First-principles data

Crystal	Symmetry	System	Method	Remark	Result	experiment
TiZrSr2O6	P4/mmm	-	MACE-MPA-0+D3(BJ) (machine-learned potential)	-	volume per atom 13.3 Å³/atom	-
SnInAg	Amm2	-	PET-OMat-S (machine-learned potential)	doubtful: it relaxed to a cell whose proportions differ from the given one's by over 8%	G_VRH 12.56 GPa; E_VRH 34.53 GPa; Poisson's ratio (Hill) 0.374; longitudinal sound speed in the polycrystalline material 2.812 km s⁻¹; polycrystalline shear wave velocity 1.261 km s⁻¹; θD from the mean sound velocity 147.0 K	-
α-titanium	P63/mmc	-	RPBE	without LO-TO splitting	highest optical phonon frequency at Γ 172 cm^-1	-
ZnMg5Se6	Cmmm	-	r²SCAN	-	theoretical energy gap 1.17 eV	-
Hf3CN2	P-3m1	-	MACE-MPA-0 (machine-learned potential)	-	bulk modulus 272 GPa	-
Cd2MgPAs	P3m1	-	HSE	doubtful: the step to a band edge, which was taken from another method's bands, may not hold here	theoretical minimum direct band gap 0.976 eV	-
IrWO5	Amm2	+2% uniaxial strain along [010], other dimensions held	GGA-PBEsol	-	theoretical energy gap 0.00 eV	-
RuNb	Pm-3m	at the lattice parameters of HfRu	GGA-PBE	-	mean density of states in a window of roughly ±0.2 eV centred on EF 1.766 states/eV per atom; average Fermi velocity 2.797 10⁵ m/s	-
GaFeCs2S4	C2	-	SevenNet-l3i5 (machine-learned potential)	-	volume per atom 32.1 Å³/atom	-
CrTaO4 (chromium tantalate)	I41md	+0.8% isotropic strain within the (110) plane	GGA-PBEsol	-	volume per atom 10.8 Å³/atom	-
GeSi6C7	R3m	-	optB88-vdW	-	mean density of states in a window of roughly ±0.4 eV centred on EF 0.195 states/eV per atom	-
NiPt2Co	P3m1	(0001)-plane biaxial strain: +3%, cell clamped out of plane	GGA-PBEsol	-	mean distance to the closest neighbouring atom 2.535 angstrom; minimum first-shell distance around Pt 2.616 angstrom; longest Pt–neighbour distance in the first coordination sphere 2.925 angstrom	-
AlGa3InP5	Imm2	-	SevenNet-0 (machine-learned potential)	-	bulk modulus 72 GPa	-
4H-silicon carbide	-	[0001] axis strained uniaxially by -3%	GW (G0W0 from PBE)	-	theoretical minimum direct band gap 4.323 eV	unstrained SiC (cubic, F-43m): smallest direct gap = 6.0 eV (300 K)
SnO2 (tin dioxide)	I-4	-	GGA-PBE	-	CBM effective mass 0.53 m₀	SnO2 (P42/mnm): electron mass = 0.3 m_e (density-of-states)
ZnCdS2	P3m1	-	Stillinger-Weber (force field)	without LO-TO splitting	highest optical phonon frequency at Γ 448 cm^-1	-
TaCrN2	P4/mmm	+3% biaxial strain in the (001) plane	HSE	-	theoretical energy gap 0.00 eV	-
Pt3TiSi3Ge	Pm	[010] axis strained uniaxially by +2%	GGA-PBEsol	-	mean density of states in a window of roughly ±0.2 eV centred on EF 0.550 states/eV per atom; strain energy 2.104 meV atom⁻¹; longitudinal stress in uniaxial tension (+) or compression (−) 2.244 GPa	-
Hf2Ge	I4/mcm	-1% biaxial strain in the (001) plane	GGA-PBE	-	mean density of states in a window of roughly ±0.2 eV centred on EF 0.394 states/eV per atom; average of the two in-plane principal stresses (tension taken as positive) -3.004 GPa	-
SrCaMn2O6	Fm-3m	-	MACE-MPA-0 (machine-learned potential)	not the ground state	wavenumber of the lowest-lying optical phonon at the Brillouin zone centre (negative if imaginary) -188.0 cm^-1	-
L10 PdNi	P4/mmm	P4/mmm ordering, 67% unlike pairs	GGA-PBE	-	mean density of states in a window of roughly ±0.4 eV centred on EF 1.468 states/eV per atom; spin polarization near EF -62.24 %; highest spin moment of any atom 0.767 Bohr magnetons	-
SnTaS2Se2	P3m1	-	PBE+D3(BJ)	-	volume per atom 21.4 Å³/atom	-
wurtzite zinc sulfide	-	[11-20] axis strained uniaxially by +2.4%	HSE06@PBE	-	theoretical minimum direct band gap 3.371 eV	unstrained ZnS (2H, P63mc): band gap = 3.91 eV (2 K, gap at Gamma)
PbSi4	I-4m2	-	GGA-PBE	-	theoretical energy gap 0.00 eV	-